Task: estimate the r2SCAN+rVV10 result for a free-standing (111) film of 5 cation layers cut from non-polar orthorhombic (Pbcn) Hf0.5Zr0.5O2 (indexed on a 4.9 × 5.7 × 5.2 Å cell, Hf and Zr in alternate planes, at +3% biaxial strain, bare) (remark: not checked against measurements).
Answer: in-plane stress along the cell's 7.40 Å edge (of the equally strained bulk crystal, positive if tensile) 9.77 GPa, in-plane stress perpendicular to the cell's 7.40 Å edge (of the equally strained bulk crystal, positive if tensile) 7.96 GPa and in-plane shear stress magnitude along the cell's 7.40 Å edge (of the equally strained bulk crystal) 1.02 GPa